Computed values

ordered MgS₀.₂₅Se₀.₇₅ (Pm-3m) by DFT (PBEsol) (remark: without LO-TO splitting) → maximum zone-center phonon frequency (no LO-TO splitting) 243 cm-1
Pb₃CdSSeTe₂ (Cm) by DFT (PBEsol) → ΔEf -0.41 eV/atom
CuSr₂ (I4/mcm), keeping the Sr₂Au lattice by SCAN → calculated energy gap 0.00 eV
Y2ZrO5 (Cmc21), on the lattice of Bi2ZrO5 by DFT (PBEsol) (remark: without LO-TO splitting) → maximum zone-center phonon frequency (no LO-TO splitting) 811 cm-1
HgIn4As4Se (R3m), on the lattice of HgIn4As4S by DFT (PBEsol) → lowest optical phonon frequency at Γ (imaginary shown as negative) 20.40 cm-1
NiCu₂SiO₄ (P2/m) by r2SCAN meta-GGA (remark: without LO-TO splitting) → maximum zone-center phonon frequency (no LO-TO splitting) 796 cm-1
Zn₂AuCaSi (I4mm), -2.4% axial strain in the [100] direction by HSE06 hybrid DFT (remark: without LO-TO splitting) → maximum zone-center phonon frequency (no LO-TO splitting) 333 cm-1
Ga₂MnS₂O₂ (C2) by DFT-LDA (remark: not the ground state) → calculated energy gap 0.87 eV
barium disilicide (I4₁/amd) by DFT (PBEsol) → ΔEf -0.41 eV/atom [experiment: BaSi2 (Pnma): formation enthalpy -36.6 kcal/mol (298 K)]
MnZnSe2 (R-3m) by optPBE-vdW (remark: not the ground state) → average volume per atom 20.1 Å³/atom
V₂HfS₃Se₃ (P3m1), keeping the HfSn₂S₃Se₃ lattice by EV93 → magnetic moment per atom 0.24 Bohr magnetons per atom
Zn₄BeS₃Te₂ (R3m), biaxial ε∥ = -2%, (10-10) plane by r2SCAN meta-GGA → total energy per atom referenced to zero strain 6.518 meV per atom, mean biaxial stress (tension positive) -2.365 GPa
Au₂SbTe (Cm) by HSE06 hybrid DFT → average volume per atom 23.8 Å³/atom
Li₂RbAsBr₆ (R-3) by DFT-LDA → electron band mass 1.12 m_e
lithium orthoniobate (I4/mmm) by evGW0@PBEsol → calculated energy gap 3.22 eV
AlZr (Cmcm), keeping the ZrSi lattice by WC → DOS near EF (about ±0.2 eV) 0.766 states/eV per atom
Pb₂CaBr₆ (C2/m) by r²SCAN+rVV10 → average volume per atom 33.3 Å³/atom
Cu₂LaMgGe₂ (P-3m1), keeping the MgLaPd₂Ge₂ lattice by r2SCAN meta-GGA → ⟨dNN⟩ 2.691 Å, Cu-site bond length averaged over the 7 nearest neighbours 2.686 Å
Sn3TeSeI2 (Cm) by PET-OMAD-S (machine-learned potential) → shear modulus (VRH average) 7.72 GPa, modulus of elasticity (Hill average) 20.18 GPa, frequency of the highest optical mode at Γ in the computed cell 146.6 cm-1, alloy formation enthalpy from the C2/m parent compounds Sn₃Se₂I₂ and Sn₃Te₂I₂ 2.166 meV per atom, Poisson's ratio (Voigt–Reuss–Hill average) 0.308, speed of sound (longitudinal, polycrystalline) 2.224 km s⁻¹
Sn₃Cu₄Au (Pmm2) by r2SCAN meta-GGA → DOS near EF (about ±0.4 eV) 0.379 states/eV per atom
Au7Cu (Fm-3m) by DFT (PBEsol) → Poisson's ratio (Voigt–Reuss–Hill average) 0.425, speed of sound (longitudinal, polycrystalline) 3.382 km s⁻¹, vt (polycrystal) 1.223 km s⁻¹, θD from elastic constants 162.7 K
tungsten thiotetrachloride (P-1) by DD-r²SCANH → calculated energy gap 3.71 eV
Zn₄SnSSe₄ (R3m) by r2SCAN meta-GGA → ΔEf -0.70 eV/atom
ScRbC₂S₆ (R-3) by mBEEF (remark: doubtful) → electron band mass 0.88 m_e
AgBS₂ (C2/c), biaxial ε∥ = -1%, (001) plane by HSE06+D3 → calculated energy gap 2.67 eV
ordered SrAuAs₀.₅P₀.₅ (Amm2) by HISS → calculated energy gap 0.79 eV
Sr2ZnTe2F2 (P-4m2) by r2SCAN meta-GGA → ΔEf -2.54 eV/atom
nickel monophosphide (Cmcm) by r²SCAN+SOC → DOS near EF (about ±0.2 eV) 0.392 states/eV per atom, average vF 6.617 10⁵ m/s
ZnAgGe (F-43m) by r2SCAN meta-GGA → lowest optical phonon frequency at Γ (imaginary shown as negative) 113.6 cm-1
PtTiSi (F-43m), under an applied pressure of 8 GPa by r2SCAN meta-GGA → a-axis length 5.791 Å, mass per unit volume 9.268 g cm⁻³, ⟨dNN⟩ 2.508 Å, minimum first-shell coordination distance d_min of Pt 2.508 Å, maximum distance from Pt to its first-shell neighbors 2.508 Å, relative volume change -3.974 %
AlV₅ (Cmmm), under an applied pressure of 20 GPa by r2SCAN meta-GGA → lowest optical phonon frequency at Γ (imaginary shown as negative) 165.9 cm-1
titanium mononitride (P6₃/mmc), relaxed from the NiAs structure type by GFN1-xTB (tight binding) → energy difference ΔE vs. the rock salt (B1) structure 141.3 meV per atom